{"compound": "amorphous InGaZnO4 of low density (4.75 g/cm³)", "system": "O atom (neighbours Ga at 1.87 Å (which has 4 O), In at 2.09 Å (6 O), In at 2.12 Å (5 O)), defect-free, quenched sample 5", "method": "LAK ΔSCF on r2SCAN geometries", "remark": "not checked against measurements; a learned potential made the glass", "oxygen 1s core-level binding energy minus its mean value in the film without defects [eV]": -0.43}